Computed values

r2SCAN+rVV10 gives HCl-dosed m-WO₃(001), initially clean, at an uptake of 2.8 HCl nm⁻² (1.08 nm² slab cell) (remark: from a provisional projection) a mean Cl-W ICOHP for added Cl bonded to 1 W of -4.20 eV and a mean ICOBI per Cl–W bond, added Cl with 1 W neighbours of 0.68.